Simulation summary

reaction Ir(acac)* + O* → Ir* + CH3C(O)2CHC(CH3)O* on Ir(111), acac: acetylacetonate by rev-vdW-DF2 (remark: the saddle is only one stage's, and another may be higher; DFT didn't follow the whole path) → dTS(Ir-O), breaking bond 2.12 Å, C-O bond length in the transition state (forming bond) 2.46 Å, magnitude of the imaginary frequency at the transition state in the rigid-slab approximation 126 cm^-1, total net Bader charge of the adsorbed species in the TS geometry -0.53 e, E_ZPE(TS) − E_ZPE(IS) -0.01 eV